Simulation summary

[PBEsol ΔSCF on r²SCAN geometries] zinc-blende CdTe, V_{Cd}–Br_{Te} center, charge -1, atom: Cd with 3 Te at 2.82 Å and 1 Br at 2.84 Å, 2.8 Å from the defect (remark: such values missed their lab check, which had only other elements): Cd 3d core-level binding energy shift from the defect-free crystal = 0.02 eV
[r²SCAN ΔSCF] wurtzite GaN, Cd_{Ga}–B_{Ga} center, charge -1, atom: Cd with 4 N at 2.19 to 2.21 Å, part of the defect (remark: such values missed their lab check, which had only other elements): Cd 3d BE shift referenced to the cadmium-on-gallium defect with charge -1 = 0.09 eV, Cd 3d BE shift due to initial-state effects, relative to the Cd-on-Ga defect at q = -1 = 0.10 eV, Cd 3d XPS shift due to final-state effects (referenced to cadmium substituting for gallium in the -1 charge state) = -0.01 eV